GaSb:Si (F-43m, [Si] = 1.1×10²¹ cm⁻³, 6.25% of the Ga sublattice), periodic impurity array (q = 0), undoped r2SCAN+rVV10 latt. params., w/o SOC / LAK on r²SCAN geometries (remark: not checked against measurements) / energy of the conduction valley at L relative to the band edge (undoped host) 0.132 eV / change on doping in the energy of the conduction valley at L relative to the band edge 0.047 eV / energy of the conduction valley at 0.81 of the way from Γ to X relative to the band edge (undoped host) 0.467 eV / change on doping in the energy of the conduction valley at 0.81 of the way from Γ to X relative to the band edge 0.059 eV